Simulation summary

dissociative electron ionisation of an isolated Co(SiH3)(CO)4 molecule into Co(CO)4⁺, neutral SiH3 and 2 outgoing electrons
functional: PBE0-D3(BJ)//ωB97X-D3(BJ)
remark: not checked against measurements; the double hybrid and the other functionals disagree; a ground state's spin is unsure
thermochemical threshold energy at 0 K: 9.71 eV

gas-phase dissociative electron attachment e⁻ + GeMe2F → GeMeF⁻ + CH3
functional: B2GP-PLYP-D3(BJ)//ωB97X-D3(BJ)
remark: not checked against measurements
thermochemical threshold energy at 0 K: 1.02 eV

gas-phase dissociative ionization e⁻ + nPrCHO → CH2CH2CHO + CH3⁺ + 2 e⁻, parent molecule: butanal
functional: B2GP-PLYP-D3(BJ)//ωB97X-D3(BJ)
remark: this method's mean absolute error is over its lab check's limit
thermochemical threshold energy at 0 K: 13.44 eV

dissociative electron attachment to gas-phase C2H5Cl yielding H⁻ and CH2ClCH2, parent molecule: chloroethane
functional: r2SCAN-D4//ωB97X-D3(BJ)
remark: not checked against measurements
thermochemical threshold energy at 0 K: 3.38 eV